{"compound": "SiMe3(NMe2) adsorbed on GaAs(100)-(2×2), ending in As dimers with one H each", "system": "0.78 intact molecules per nm²", "method": "r2SCAN+rVV10", "remark": "at best metastable, as a reacted form is lower in r2SCAN+rVV10", "closest-contact distance between adsorbate N and surface H atoms not bonded to each other [Å]": 1.85, "largest change in silicon-nitrogen bond length on adsorption [Å]": 0.016}